First-principles data

Q: What does DFT-HSE06 give for tetragonal V₈MoW₃Ni₄ in I4/mmm?
A: The DOS within ~0.4 eV of EF is 0.864 states/eV per atom.

Task: estimate the DFT (LDA) result for a neutral Ge vacancy (next to 6 Zr) in HfZrCGe in P-6m2 (32-atom cell).
Answer: DOS within ~0.4 eV of EF 0.425 states/eV per atom

Q: What does DFT-PBEsol give for trigonal GaAl₅ in P3̄m1?
A: The DOS within ~0.4 eV of EF is 0.415 states/eV per atom.

Task: estimate the DFT-r2SCAN result for hexagonal MgPdGa in P6̄m2 (remark: doubtful).
Answer: DOS within ~0.4 eV of EF 0.307 states/eV per atom

Q: What does DFT-r2SCAN give for cubic Hf₃ZrCN₃ in Pm3̄m?
A: The DOS within ~0.4 eV of EF is 0.273 states/eV per atom.

Q: What does r2SCAN+SOC give for a neutral Ga vacancy in Zr2GaN in P63/mmc (32-atom cell)?
A: The DOS within ~0.4 eV of EF is 0.403 states/eV per atom.

Q: What does DFT-PBEsol give for S_{Ag}[0] in tetragonal AgCuPS₄ in I4̄ (35 atoms/cell)?
A: The DOS within ~0.4 eV of EF is 0.503 states/eV per atom.

Task: estimate the r2SCAN+SOC result for trigonal RuRh₄Pt₇ in P3̄m1.
Answer: DOS within ~0.4 eV of EF 1.402 states/eV per atom

Task: estimate the HISS result for a neutral Ga vacancy in CaRh3Ga2 in P6/mmm (36-atom cell).
Answer: DOS within ~0.4 eV of EF 0.389 states/eV per atom

Task: estimate the DFT-PBEsol result for K_{Th} in C15 Mg₂Th (substitution level 1/8).
Answer: DOS within ~0.4 eV of EF 0.976 states/eV per atom

Q: What does BEEF-vdW give for Zn_{Cu}[0] (site 1 of 2) in orthorhombic Ca₂Cu₃Zn in Fmmm (36 atoms/cell)?
A: The DOS within ~0.4 eV of EF is 0.470 states/eV per atom.

Task: estimate the AM05 result for Cd_{Sn} in rhombohedral Y₄Zn₃Sn in R3̄m (x_Cd = 25%).
Answer: DOS within ~0.4 eV of EF 0.764 states/eV per atom

Task: estimate the DFT-r2SCAN result for a neutral Y-on-Ni antisite (site 3 of 4) in Y3PtNi8 in Cm (36-atom cell).
Answer: DOS within ~0.4 eV of EF 0.827 states/eV per atom

Task: estimate the r2SCAN+SOC result for Hf_{Ta}[0] (site 5 of 5) in monoclinic HfTa₇C₈ in P2/m (32 atoms/cell).
Answer: DOS within ~0.4 eV of EF 0.281 states/eV per atom

Task: estimate the SOGGA result for a neutral Ba interstitial in Ba2Zn3Ga4Sn in P-4m2 (30-atom cell).
Answer: DOS within ~0.4 eV of EF 0.316 states/eV per atom

Q: What does r2SCAN+rVV10 give for Sr_{Ca} (13-fold site) in tetragonal Ca₄In₂O in I4₁/amd (substitution level 1/16)?
A: The DOS within ~0.4 eV of EF is 0.297 states/eV per atom.

Task: estimate the LDA (VWN) result for hexagonal Ni₂Ge in P6₃/mmc.
Answer: DOS within ~0.4 eV of EF 0.567 states/eV per atom

Task: estimate the HISS result for Lu_{Mo} in trigonal MoP in P3m1 (substitution level 1/18).
Answer: DOS within ~0.4 eV of EF 0.300 states/eV per atom

Task: estimate the SCAN result for hexagonal Nb₂PN in P6₃/mmc.
Answer: DOS within ~0.4 eV of EF 0.531 states/eV per atom

Q: What does DFT-PBEsol give for a neutral Al vacancy (8-fold site) in Ni3Cu3Al2 in R3m (32-atom cell)?
A: The DOS within ~0.4 eV of EF is 0.590 states/eV per atom.

Q: What does DFT-HSE06 give for V_{O}[0] (4-fold site) in orthorhombic RuAgO₃ in Pmmm (30 atoms/cell) (remark: doubtful: the average over energy may be far from the value at the Fermi level itself, and can even change the other way)?
A: The DOS within ~0.4 eV of EF is 0.326 states/eV per atom.

Q: What does DFT-r2SCAN give for Sn substituting for Al in Sr3NiAl3Ge2 in P-62m (16.7% Sn)?
A: The DOS within ~0.4 eV of EF is 0.350 states/eV per atom.

Task: estimate the DFT-r2SCAN result for V_{Pt}[0] in rhombohedral PtNiPb₂O₆ in R3 (40 atoms/cell) (remark: not the ground state).
Answer: DOS within ~0.4 eV of EF 0.264 states/eV per atom, spin polarization near the Fermi level -0.80 %, cell spin magnetic moment 8.175 μB and maximum local spin moment 1.661 μB

Task: estimate the DFT (LDA) result for monoclinic Nb₆CP₂ in C2/m.
Answer: DOS within ~0.4 eV of EF 0.469 states/eV per atom

Q: What does HSE12s give for V_{Ga}[0] (8-fold site) in hexagonal BaMg₆Ga₄ in P6̄m2 (33 atoms/cell)?
A: The DOS within ~0.4 eV of EF is 0.291 states/eV per atom.

Task: estimate the mBEEF result for Mo substituting for Zr (14-fold site) in Zr3GeN in Cmcm (1 in 18).
Answer: DOS within ~0.4 eV of EF 0.434 states/eV per atom

Q: What does MS1 give for Ga_{Cd} (next to 1 Se and 5 Te) in tetragonal Cd₂SeTe in P4/nmm (x_Ga = 12.5%)?
A: The DOS within ~0.4 eV of EF is 0.208 states/eV per atom.

Q: What does r2SCAN+SOC give for orthorhombic KAgF₃ in Pnma?
A: The DOS within ~0.4 eV of EF is 0.288 states/eV per atom.

Q: What does DFT (LDA) give for Sr substituting for Y (12-fold site) in Y4CuIn in P21/m (1 in 16)?
A: The DOS within ~0.4 eV of EF is 1.075 states/eV per atom.

Task: estimate the DFT-PBEsol result for Ag substituting for Al in V3Al in Pm-3n (25% Ag).
Answer: DOS within ~0.4 eV of EF 1.278 states/eV per atom, cell spin magnetic moment 0.000 μB and maximum local spin moment 0.000 μB

Task: estimate the DFT-r2SCAN result for Na substituting for Zr (site 1 of 3) in HfZr3Sn2N2 in P3m1 (1 in 12).
Answer: DOS within ~0.4 eV of EF 0.426 states/eV per atom

Q: What does DFT-PBEsol give for Si_{Se}[0] (site 2 of 2) in tetragonal Sc₄SiSe₃ in I4/mmm (32 atoms/cell)?
A: The DOS within ~0.4 eV of EF is 0.341 states/eV per atom.